Computed values

| crystal | case | theory | remark | enthalpy of mixing from the two-dimensional end members BP and AlP of the same structure type [meV atom⁻¹] |
|---|---|---|---|---|
| AlBP2 | ultrathin sheet | PET-OMAD-S+D3(BJ) (machine-learned potential) | doubtful: the cell and its end members may not have kept one structure | 200.5 |